cuprite (dicopper oxide), -1.5% (001) biaxial strain
functional: GW (G0W0@LDA)
calculated smallest direct gap: 1.355 eV
experiment: unstrained Cu2O (cubic, Pn-3m): band gap = 2.17 eV (298 K)